Computed values

| Formula | Space group | Case | Theory | Remark | Result |
|---|---|---|---|---|---|
| In4SnSe8 | R3m | - | r²SCAN+rVV10 | - | mean atomic volume 26.9 Å³ per atom |
| Lu7Bi8RhO32(011) | C2 | - | DFT (r2SCAN) | may be polar | surface energy σ 0.93 J/m2 |
| Co3Si2(0001) | P-3m1 | without spin polarization | DFT (r2SCAN) | - | E_vac − EF 4.44 eV |
| Cu2HgSiSe3S | Pmn21 | - | r²SCAN+rVV10 | - | elastic shear modulus 27 GPa; E-modulus 71 GPa |
| Tc2P3 | C2/m | - | DFT (r2SCAN) | - | mean atomic volume 14.3 Å³ per atom |
| potassium cadmium trichloride (KCdCl3) | Pnma | (011) facet | r²SCAN+rVV10 | - | surface energy σ 0.38 J/m2 |
| La4MgTi3O12 | P-1 | - | hybrid DFT (HSE06) | - | mean atomic volume 12.3 Å³ per atom |
| FeCo5Al4(105) | P4/mmm | - | DFT (r2SCAN) | - | E_vac − EF 4.79 eV |
| Zr2IrCu | Pmc21 | - | DFT (r2SCAN) | - | elastic shear modulus 46 GPa; E-modulus 125 GPa |
| Gd3Te4 | I-43d | - | DFT (r2SCAN) | the magnetic order is undecided | largest atom-resolved magnetic moment 7.04 μ_B; μ0M 0.00 T; magnitude of the spin polarization at the Fermi level 0.00 %; min(E_non-FM) − EFM -1 meV per magnetic atom |
| alpha-mercuric sulfide | - | phosphorus in an interstitial position | r²SCAN+rVV10, against HSE06's band edges | - | depth of the donor charge transition level from the CBM 1.20 eV; acceptor energy level EA measured from the top of the valence band 1.14 eV; deepest defect level measured from the nearest band edge 1.07 eV |
| Ca20Ge9Si3O44 | P1 | - | hybrid DFT (HSE06) | - | ρ 3.62 g/cm^3; energy relative to competing phases 22 meV atom⁻¹ |
| Rh7Te10 | P-1 | (10-1) surface | r²SCAN+rVV10 | - | E_vac − EF 4.83 eV |
| MgB9N | R-3m | interstitial Ag | the study of a defect (r²SCAN, against HSE06's band edges) | - | defect formation energy (DFE) with EF at the center of the band gap, under defect-favoring growth conditions 5.14 eV; interstitial formation energy at mid-gap (elemental reference) 5.14 eV |
| NaCa4Ti4NbSi5O25 | P1 | - | r²SCAN+U | - | enthalpy of formation -3.29 eV/atom |
| Ta4Nb2W3(10-10) | P-3m1 | - | DFT (r2SCAN) | - | E_vac − EF 3.90 eV |